Simulation summary

According to r2SCAN meta-GGA, an O atom (bonded to 2 In and 1 Zn; 3.49 Å from the defect) at an O vacancy with one H 3.4 Å away (charge -1; as H on metal; the missing O was bonded to 2 Ga and 2 Zn; the metals nearest to the vacant site are Zn at 1.3 Å, Zn at 1.6 Å, Ga at 2.3 Å, In at 2.8 Å and Ga at 3.2 Å) in amorphous InGaZnO₄ cooled from the melt at 3 K/ps (remark: not checked against measurements; a learned potential made the glass; it may ionize in a larger cell; metals trap two of the electrons, and in HSE06 such forms are almost never as stable as charge +1; without the cell's charged background, about 0.2 eV higher per unit of positive charge; with the core hole its sign may differ) has an initial-state oxygen 1s core-electron binding energy minus its mean value in the film without defects of -0.19 eV and an initial-state ΔBE(O 1s) vs. the same atom without the defect of -0.22 eV.